crystal, space group, system, method, remark, result, experiment
AuGa5, P-62m, -, DFT-HSE06, doubtful: it relaxed to a cell whose proportions differ from the given one's by over 8%; without LO-TO splitting, ω_max(Γ) 151 cm⁻¹, -
ZrTiVS6, P3m1, in the ZrTiSnS6 lattice, DFT-PBEsol, -, net magnetization 0.11 μ_B/atom, -
silver aluminium diselenide, P3m1, -, GW (G0W0@HSE06), -, theoretical band-gap energy 2.21 eV, "AgAlSe2 (chalcopyrite, I-42d): band gap = 2.55 eV"
ordered GaP0.5As0.5, P2_1/m, -, DFT-r2SCAN, without LO-TO splitting, ω_max(Γ) 380 cm⁻¹, -